Calculated properties

formula	space group	system	theory	remark	result
NiMgO2	Pmmm, orthorhombic	Cl atom occupying an O lattice site (ClO) (next to 4 Mg and 2 Ni), 1 in 24	r²SCAN+rVV10	doubtful	M_tot per cell 0.000 μ_B; maximum spin magnetic moment on a single atom 1.568 μ_B
CaRh2GaSi	P4/nmm	(100) surface, 6.2 Å film	HISS	-	electron work function 4.27 eV
Zn4Cu4Rh4Zr3Hf	I222, orthorhombic	-	SG4	doubtful: it includes the strain energy of another functional's geometry	alloy formation enthalpy from the I-4m2 parent compounds HfRhCuZn and ZrRhCuZn 0.057 meV per atom
ReSrBa2O6	C2/m, monoclinic	neutral Cu interstitial (Cu_i), 30-atom cell	HSE06 hybrid DFT	-	mean density of states in a window of roughly ±0.4 eV centred on E_F 0.106 states/eV per atom
Ba2PdCuP2	P-6m2	neutral Ba vacancy, 24-atom cell	r2SCAN meta-GGA	doubtful	mean density of states in a window of roughly ±0.4 eV centred on E_F 0.503 states/eV per atom
TiW5AlCu	Pmm2	-	r²SCAN+SOC	-	mean density of states in a window of roughly ±0.4 eV centred on E_F 0.830 states/eV per atom
(10-10)-oriented InAuZr surface	P-62m, hexagonal	18.7 Å film	r2SCAN meta-GGA	-	mean density of states in a window of roughly ±0.2 eV centred on E_F 0.603 states/eV per atom
GaTeSiAs	P3m1, trigonal	2D form, 1 layer	vdW-DF-C09	doubtful	E_vac − E_VBM 5.33 eV